Simulation summary

Formula, Symmetry, System, Functional, Remark, Pressure coefficient of the transition level's height above the valence band (-1/-3) [meV/GPa], Pressure coefficient of the transition level's depth below the conduction band (-1/-3) [meV/GPa]
bixbyite In2O3, Ia-3, "Mg on In's site next to a vacancy of In, in its lowest form at each charge", HSE06, the pair may not be bound; an unsure charge correction; its two charges lie on unlike sites or axes; not checked against measurements, 21, 16